DFT results

Within DFT (r2SCAN), the complex formed by zinc incorporated on the aluminum sublattice and gallium incorporated on the aluminum sublattice in α-aluminum(III) oxide is found to have a pair binding energy (positive = bound) for Ga(Al)⁰ + Zn(Al)⁺¹ ⇌ (Ga(Al)-Zn(Al))⁺¹ of 0.02 eV, a pair binding energy (positive = bound) for Ga(Al)⁰ + Zn(Al)⁰ ⇌ (Ga(Al)-Zn(Al))⁰ of 0.01 eV and a pair binding energy (positive = bound) for Ga(Al)⁰ + Zn(Al)⁻¹ ⇌ (Ga(Al)-Zn(Al))⁻¹ of 0.00 eV.
Within r2SCAN with HSE06 band edges, interstitial H in Ag2Cd3P10 in R3m is found to have an E(+1/-1) - E_VBM of 1.06 eV and an E_CBM - E(+1/-1) of 0.46 eV.
Within hybrid DFT (HSE06), the (010) BaH₄Mg surface in Cmcm, no. 63 (top layer 2 H, then Ba, from the bulk band edges) is found to have an electron affinity (EA) of 2.0 eV.
Within hybrid DFT (HSE06), samarium incorporated on the barium sublattice in BaTe (barium monotelluride) in P6₃/mmc, no. 194 (remark: further charges may be stable; 4f levels left out) is found to have an E(+1/0) - E_VBM of 1.83 eV and an E_CBM - E(+1/0) of 0.18 eV.
Al on Hf's site in HfZrO4 in P21 was studied in r2SCAN with HSE06 band edges (remark: further charges may be stable), where its E(+1/-1) - E_VBM equals 1.16 eV and its E_CBM - E(+1/-1) equals 4.55 eV.
Ge on Cu's site in stannite Cu2HgGeS4 in I-42m was studied in r2SCAN with HSE06 band edges (remark: further charges may be stable), where its PL band width W(300 K) for electron capture by the +2 state equals 0.33 eV.
Within hybrid DFT (HSE06), the (010) MgO₂₀Ti₁₁ surface in Cm, no. 8 (top layer 2 O, then Ti₂O₂, Ti₂O₂, 2 O and MgTiO₂, from the bulk band edges) is found to have an IP of 4.9 eV.
the (101̄1) O3-sodium titanium disulfide surface in R3̄m, no. 166 (top layer half a layer of Na, then S) was studied in DFT (r2SCAN), where its local magnetic moment of the topmost Ti atoms equals 0.61 μB.
The (010) surface of Sr2YTaO6 in P21/c (ending in O over O and SrO) was studied in DFT (r2SCAN), where its occupied surface-state energy relative to the VBM equals 0.61 eV and its isotropic surface stress f (tensile positive) equals 0.9 N/m.
Within hybrid DFT (HSE06), Hf migration by the interstitial mechanism in ZnTe in F-43m (zinc-blende, charge +2) is found to have a migration barrier for 3D diffusion of 0.89 eV.
Within DFT (r2SCAN), the (001) BaGa₃Pt surface in I4mm, no. 107 (top layer half a layer of Ba, then Ga and, on the other side, top layer half a layer of Ba, then Pt) is found to have an average surface energy of 0.97 J/m² and a mean tensile surface stress averaged over in-plane directions of 0.7 N/m.
the (010) Ba₂Ge₂Te₅ surface in Pna2₁, no. 33 (top layer Te, then GeTe, Te and Te) was studied in r2SCAN+rVV10, where its displacement of surface tellurium atoms away from the middle of the slab equals 0.11 Å.